Calculated properties

compound & space group & method & result \\
\hline
BaMnP$_2$O$_7$ & P2$_1$/c & r2SCAN+U shifted to the HSE06 gap & refractive index at long wavelengths 1.65; electronic permittivity 2.71; refractive index at 589 nm 1.66; birefringence at long wavelengths 0.019; birefringence at 589 nm 0.020; Abbe number 69 \\
CaCr2O4 & Pnma & r2SCAN+U shifted to the HSE06 gap & refractive index at long wavelengths 2.10; electronic permittivity 4.42; refractive index at 589 nm 2.15; birefringence at long wavelengths 0.051; birefringence at 589 nm 0.054; Abbe number 33 \\
Gd$_6$TcO$_{12}$ & R-3 & r2SCAN shifted to the HSE06 gap & refractive index at long wavelengths 2.23; electronic permittivity 4.97; refractive index at 589 nm 2.32; birefringence at long wavelengths 0.055; birefringence at 589 nm 0.042; onset of direct absorption at 1 per μm 1.70 eV \\
BaSn2S4 & Pnma & r2SCAN+rVV10 shifted to the HSE06 gap & refractive index at long wavelengths 2.40; electronic permittivity 5.76; refractive index at 589 nm 2.65; birefringence at long wavelengths 0.100; birefringence at 589 nm 0.136; onset of direct absorption at 1 per μm 2.25 eV \\
ZnVP$_2$O$_7$ & P-1 & r2SCAN+U shifted to the HSE06 gap & refractive index at long wavelengths 1.72; electronic permittivity 2.96; refractive index at 589 nm 1.74; birefringence at long wavelengths 0.043; birefringence at 589 nm 0.047; Abbe number 57 \\
Li$_2$V$_3$SbO$_8$ & R-3m & r2SCAN+U shifted to the HSE06 gap & refractive index at long wavelengths 2.04; electronic permittivity 4.18; refractive index at 589 nm 2.15; birefringence at long wavelengths 0.085; birefringence at 589 nm 0.176; Abbe number 8.3 \\
Tl$_2$AgInF$_6$ & Fm-3m & r2SCAN shifted to the HSE06 gap & refractive index at long wavelengths 1.74; electronic permittivity 3.03; refractive index at 589 nm 1.77; Abbe number 33; onset of direct absorption at 1 per μm 4.49 eV; calculated onset above band gap 0.61 eV \\
thiazyl fluoride trimer (N$_3$S$_3$F$_3$) & R-3 & r2SCAN+rVV10 shifted to the HSE06 gap & refractive index at long wavelengths 1.79; electronic permittivity 3.20; refractive index at 589 nm 1.82; birefringence at long wavelengths 0.124; birefringence at 589 nm 0.135; Abbe number 34 \\
NaTl2PaSe4 & P2/m & r2SCAN+rVV10 shifted to the HSE06 gap & refractive index at long wavelengths 2.69; electronic permittivity 7.26; refractive index at 589 nm 3.01; birefringence at long wavelengths 0.349; birefringence at 589 nm 0.513; onset of direct absorption at 1 per μm 2.33 eV \\
C$_{15}$H$_{13}$KN$_2$OS$_2$ & P-1 & r2SCAN+rVV10 shifted to the HSE06 gap & refractive index at long wavelengths 1.87; electronic permittivity 3.50; refractive index at 589 nm 1.95; birefringence at long wavelengths 0.444; birefringence at 589 nm 0.539; Abbe number 14 \\
KNa$_4$SnSb$_3$ & P2$_1$/c & r2SCAN+rVV10 shifted to the HSE06 gap & refractive index at long wavelengths 3.09; electronic permittivity 9.55; refractive index at 589 nm 3.24; birefringence at long wavelengths 0.083; birefringence at 589 nm 0.679; onset of direct absorption at 1 per μm 1.22 eV \\
C$_{12}$H$_4$N$_2$S$_2$ & P-1 & r2SCAN+rVV10 shifted to the HSE06 gap & refractive index at long wavelengths 2.18; electronic permittivity 4.76; refractive index at 589 nm 2.43; birefringence at long wavelengths 0.866; birefringence at 589 nm 1.337; onset of direct absorption at 1 per μm 1.08 eV \\